CaAg2F8 (I422) by r2SCAN + SOC => undoped Seebeck coefficient with scattering by density of states (900 K) 85 μV/K
Sr2NbVO6 (I4/m) by r2SCAN+U => mean phonon frequency (Sr) 125 cm-1, mean phonon frequency (Nb) 263 cm-1, mean phonon frequency (V) 308 cm-1, mean phonon frequency (O) 407 cm-1
Rb$_6$HgS$_4$ (P6$_3$mc) by r2SCAN+rVV10 and r2SCAN => largest shear thickness coupling k2 9.8 %, largest clamped film e31f 0.40 C/m², largest harvesting figure 2.2 GPa
BaCu$_2$V$_2$O$_8$ (I$\bar{4}$2d), 600 K by r2SCAN => lattice thermal conductivity (a) 1.0 W/(m K), lattice thermal conductivity (b) 1.0 W/(m K), lattice thermal conductivity (c) 1.8 W/(m K)